With LAK on r²SCAN geometries, we obtain for the P-4m2 phase of GaAlAs₂ with cadmium substituted for 6.25% of its gallium atoms (6.8×10²⁰ dopants per cm³) (ordered alloy, periodic array of neutral dopants, at the undoped r2SCAN lattice, no spin-orbit coupling) (remark: not checked against measurements) an undoped-host Γ-valley offset E_Γ − E_c of 0.143 eV, a doping-induced change in the conduction valley offset E_Γ − E_c of 0.043 eV, a separation above the conduction band edge of the valley at 0.94 of the way from Γ to M, undoped host of 0.248 eV and a doped-minus-undoped energy of the conduction valley at 0.94 of the way from Γ to M relative to the conduction band edge of 0.010 eV.